Calculated properties

Calculations on AlF6K2 in P-3m1 with DFT-PBEsol yield a cell parameter a of 5.605 Å, a lattice constant c of 4.599 Å, a volumetric mass density of 2.909 g cm⁻³ and an average nearest-neighbor distance of 2.028 Å. Calculations on Mg3La2Ag in Pmm2 with DFT-r2SCAN yield a cell parameter a of 3.429 Å, a b lattice parameter of 5.230 Å, a lattice constant c of 9.054 Å, a volumetric mass density of 4.690 g cm⁻³, an average nearest-neighbor distance of 3.120 Å and a mean bond length at the Ag site for 11-fold coordination of 3.299 Å.